DFT results

| formula | symmetry | system | functional | remark | result |
|---|---|---|---|---|---|
| GaSc3InN5 | Imm2 | - | PBEsol | doubtful | direction-averaged optical dielectric constant 9.525; static refractive index n(0) averaged over directions 3.086 |
| Cs2KNaOAt2 | Immm | - | PBEsol | doubtful | direction-averaged optical dielectric constant 3.584; static refractive index n(0) averaged over directions 1.893 |
| KSrSb | P4/nmm | - | PBEsol | doubtful | direction-averaged optical dielectric constant 6.286; static refractive index n(0) averaged over directions 2.507 |
| CsIF6 | R-3 | - | LDA | - | direction-averaged optical dielectric constant 2.419; static refractive index n(0) averaged over directions 1.555; optical anisotropy Δn (ne − no) 0.022; lowest zone-center optical phonon frequency (negative if imaginary) 79.33 cm^-1 |
| Ag2AsPN4 | I-4 | - | r2SCAN+D3(BJ)-ATM | - | direction-averaged optical dielectric constant 5.978; static refractive index n(0) averaged over directions 2.445 |
| Li2PbSSe2 | Cmc21 | - | PBEsol | doubtful | direction-averaged optical dielectric constant 7.450; static refractive index n(0) averaged over directions 2.729 |
| SrAcInO4 | I4mm | - | r2SCAN+D4 | - | direction-averaged optical dielectric constant 4.038; static refractive index n(0) averaged over directions 2.010; optical anisotropy Δn (ne − no) 0.035 |
| YBi3O2S4 | Cm | - | r2SCAN | - | direction-averaged optical dielectric constant 9.806; static refractive index n(0) averaged over directions 3.131 |
| AgCu2PS4 | Pmn21 | biaxial ε∥ = +1.6%, (001) plane | PBEsol | doubtful | direction-averaged optical dielectric constant 9.386; static refractive index n(0) averaged over directions 3.064 |
| Sc4S4TeSe | C2/m | - | PBEsol | doubtful | direction-averaged optical dielectric constant 10.05; static refractive index n(0) averaged over directions 3.171 |
| NaLi3Sn2O6 | P1 | - | r2SCAN | - | direction-averaged optical dielectric constant 3.076; static refractive index n(0) averaged over directions 1.754 |
| Bi4O7 | P-1 | +2% biaxial strain in the (001) plane | r2SCAN+D3(BJ) | - | direction-averaged optical dielectric constant 6.017; static refractive index n(0) averaged over directions 2.453 |
| RaAs2O6 | P-31m | - | LDA | - | direction-averaged optical dielectric constant 3.535; static refractive index n(0) averaged over directions 1.880; optical anisotropy Δn (ne − no) -0.094 |
| Mg2Si2PSbAs2 | C2 | - | AM05 | doubtful | direction-averaged optical dielectric constant 10.77; static refractive index n(0) averaged over directions 3.281 |
| Cs3SO4H | P-43m | - | PBEsol | - | direction-averaged optical dielectric constant 2.735; static refractive index n(0) averaged over directions 1.654; optical anisotropy Δn (ne − no) 0.000 |
| AgTlInAlF6 | F-43m | - | PBEsol | - | direction-averaged optical dielectric constant 3.506; static refractive index n(0) averaged over directions 1.872; optical anisotropy Δn (ne − no) 0.000 |